{"compound": "Li1 Na1 O4 Te1", "space_group": "I-4", "method": "HSE06", "remark": "doubtful: two programs disagree under PBEsol", "ΔE_f [eV atom⁻¹]": -1.37}
{"compound": "Ga1 Mg2 N4 P1", "space_group": "Pmn2_1", "method": "r2SCAN+D3(BJ)", "ΔE_f [eV atom⁻¹]": -1.03}
{"compound": "Ag2 Ir1 Pd5", "space_group": "P2/m", "method": "HSE06", "ΔE_f [eV atom⁻¹]": 0.04}
{"compound": "Al3 As1 Ga1 P3", "space_group": "Pmm2", "method": "PET-OMat-S (machine-learned potential)", "ΔE_f [eV atom⁻¹]": -0.53}
{"compound": "SrZn2InSi", "space_group": "I4mm", "method": "WC", "remark": "doubtful: it includes the strain energy of another functional's geometry", "ΔE_f [eV atom⁻¹]": -0.30}
{"compound": "CaYNO", "space_group": "P4/mmm", "method": "TM", "ΔE_f [eV atom⁻¹]": -2.40}
{"compound": "MnS", "space_group": "I-4m2", "expt.": "MnS (green, I, Fm-3m): formation enthalpy = -48.8 kcal/mol", "method": "HSE06", "ΔE_f [eV atom⁻¹]": -1.21}
{"compound": "C2 P1 Sb1 Zr4", "space_group": "P-6m2", "method": "r2SCAN", "ΔE_f [eV atom⁻¹]": -1.11}